Calculated properties

crystal	symmetry	experiment	method	result
Na3TaS4	I-43m	-	HSE06	calculated least direct gap 3.11 eV
SrAs	P-62m, no. 189	-	r2SCAN	net moment 0.00 μB per atom
PbCdCl4	I41/amd, no. 141	-	r2SCAN+rVV10	volume 25.3 Å³ per atom
HgPSe3	C2/c, no. 15	density = 6.2 g/cm³ (monoclinic, calculated from X-ray cell)	PBE	density 5.30 g/cm³; energy above competing phases -11 meV/atom; cohesive energy 2.44 eV/atom